DFT results

Compound	Space group	Case	Functional	Remark	Result
MgCuAs	P63mc, hexagonal	-	vdW-DF	doubtful: it includes the strain energy of another functional's geometry	enthalpy of formation -0.25 eV per atom
Mg6Pd2Cu	P-3m1	-	DFT (r2SCAN)	-	unit-cell parameter a 4.586 Å; unit cell dimension c 8.594 Å; D_calc 4.478 g/cm^3; mean nearest-neighbour distance 2.677 Å; shortest interatomic distance d_min 2.558 Å
Ca2CuN2	I4/mmm, tetragonal	neutral Cu-on-Ca antisite defect (Cu(Ca)), 25 atoms per supercell, pure elements as reference	PET-MAD-S 1.6 (machine-learned potential)	-	formation energy 4.08 eV
SnPb2CdS4	P4/mmm, tetragonal	-	DFT (r2SCAN)	-	atomic volume 24.6 Å^3/atom
Sc5As3	P63/mcm, hexagonal	-	v2-sregTM	-	density of states within about 0.4 eV of the Fermi energy 0.748 states/eV per atom
Sc3Ga	Pm-3m, cubic	Si dopant on a Ga site (Si(Ga)), with 12.5% silicon	hybrid DFT (HSE06)	-	density of states within about 0.4 eV of the Fermi energy 1.113 states/eV per atom
Ta3B2	P4/mbm	Ni substituting for Ta (6-fold site), 1 in 18	DFT (r2SCAN)	-	ΔE_sub 3.12 eV
Ta2Fe3Co	-	film, in (10-10) orientation,, ≈12-Å-thick layer with the outermost Fe substituted by Mn, indices in the ordered crystal's lattice basis	vdW-DF2	-	E_vac − E_F 4.60 eV
Cd2HgZn2Te5	Cm, monoclinic	neutral Cd-site vacancy (V(Cd)) (site 2 of 2), 30-atom simulation cell	DFT (PBEsol)	doubtful: it relaxed to a cell whose proportions differ from the given one's by over 8%	theoretical width of the largest electronic gap close to E_F 0.268 eV; theoretical energy gap between occupied and unoccupied states 0.000 eV
IrInO4	I41md, tetragonal	neutral Ir-on-In antisite defect (Ir(In)), 24 atoms per supercell, pure elements as reference	TM	doubtful: it includes the strain energy of another functional's geometry	formation energy 1.37 eV
Nb3ON2	P4/mmm, tetragonal	-	DFT (PBEsol)	doubtful: the cell and its end members may not have kept one structure	ΔH_mix relative to NbO (Pm-3m) and NbN (Pm-3m) -83.89 meV/atom
TiGaF5	C2/c, monoclinic	neutral Ga-on-Ti antisite defect (Ga(Ti)), 28-atom simulation cell	DD-PBE0	-	theoretical energy gap between occupied and unoccupied states 3.526 eV; M_tot per cell 1 μ_B; largest on-site spin moment 0.236 μ_B